DFT results

We ran rev-vdW-DF2 on solid Cu(C7H11N2)2 (C7H11N2 has SMILES CC([NH-])=CC1=NCCC1) (molecular crystal, space group P-1, 2 formula units per primitive cell) and found that its mean r(Cu–N) is 1.966 angstrom, its closest approach of carbon and hydrogen atoms in different molecules is 2.61 angstrom, its closest approach of nitrogen and hydrogen atoms in different molecules is 2.62 angstrom, its closest intermolecular H···H contact is 2.18 angstrom and its closest approach of copper and carbon atoms in different molecules is 3.69 angstrom.
We ran rev-vdW-DF2 on solid Cu4(C9H18N3)2(hmds)2 (C9H18N3 has SMILES CCN(CC)C(=[N-])N1CCCC1) (molecular crystal, space group P-1, 1 formula unit per primitive cell) and found that its mean r(Cu–N) is 1.874 angstrom, its mean bridged Cu-Cu distance is 2.702 Å, its closest intermolecular H···H contact is 2.16 angstrom, its closest approach of carbon and hydrogen atoms in different molecules is 2.90 angstrom and its closest intermolecular C···C contact is 3.65 angstrom.